{"formula": "Sn4Sb", "sg": "I41/a", "case": "(110) surface plane", "xc": "r2SCAN", "γ_surf [J/m²]": 0.26}
{"formula": "GdFeO3", "sg": "Pnma", "xc": "HSE06, on the structure from r²SCAN+U, of the electrons alone, at long wavelengths", "linear birefringence": 0.041, "refractive index (RI)": 2.263}